Computed values

| Formula | Case | Method | Remark | Result |
|---|---|---|---|---|
| a-GaZnO (Ga:Zn = 2:1) | O atom (bonded to 2 Ga and 1 Zn; 3.38 Å from the defect) at interstitial H (charge -1; as a hydroxyl; nearest metals Zn at 2.3 Å, Ga at 2.4 Å, Ga at 2.5 Å, Ga at 2.7 Å and Ga at 2.8 Å) | DFT (r2SCAN) | such values missed their lab check; a learned potential made the glass; metals trap two of the electrons; includes a lasting rearrangement of the glass | C_Q (e²qQ/h) of ¹⁷O 5.11 MHz; electric field gradient asymmetry parameter 0.71 |
| amorphous In-Ga-Zn oxide (In:Ga:Zn = 2:3:1) | O atom (bonded to 2 Ga and 1 Zn; 3.22 Å from the defect) at interstitial H (charge +1; as a hydroxyl; nearest metals Ga at 2.6 Å, In at 2.7 Å, In at 2.7 Å, Zn at 3.2 Å and Ga at 3.2 Å) | HSE06 on r²SCAN geometries | such values missed their lab check; a learned potential made the glass; includes a lasting rearrangement of the glass | C_Q (e²qQ/h) of ¹⁷O 5.36 MHz |
| InGaZnO4 (amorphous) | O atom (bonded to 1 In, 1 Ga and 1 Zn; 3.99 Å from the defect) at an O vacancy holding one H (charge -1; as H on metal; the missing O was bonded to 2 In, 1 Ga and 1 Zn; nearest metals In at 1.8 Å, Zn at 1.9 Å, Ga at 2.3 Å, In at 2.6 Å and Zn at 3.0 Å) | LAK on r²SCAN geometries | such values missed their lab check; a learned potential made the glass; it may ionize in a larger cell; metals trap two of the electrons, and in HSE06 such forms are almost never as stable as charge +1 | C_Q (e²qQ/h) of ¹⁷O 4.00 MHz |
| a-InGaO (In:Ga = 1:1) | O atom (neighbours In at 2.04 Å (which has 5 O), In at 2.05 Å (5 O), In at 2.22 Å (5 O); 2.55 Å from the defect) at an O vacancy holding one H (charge -1; as H on metal; the missing O was bonded to 3 In and 1 Ga; nearest metals In at 1.6 Å, Ga at 1.7 Å, In at 2.4 Å, In at 2.4 Å and Ga at 3.6 Å) | HSE06 on r²SCAN geometries | such values missed their lab check; a learned potential made the glass; metals trap two of the electrons, and in HSE06 such forms are almost never as stable as charge +1; the sign means little, as η is near 1 | C_Q (e²qQ/h) of ¹⁷O 3.53 MHz; electric field gradient asymmetry parameter 0.96 |